Q: What does r²SCAN+D3(BJ) give for CuGaI4 [P2/m]?
A: The mean bond length between the I site and its 3 nearest neighbours is 2.816 angstrom.

Task: estimate the PBE+D3(BJ) result for monoclinic CaCdI<sub>4</sub> [C2/m, no. 12].
Answer: mean bond length between the I site and its 3 nearest neighbours 3.064 angstrom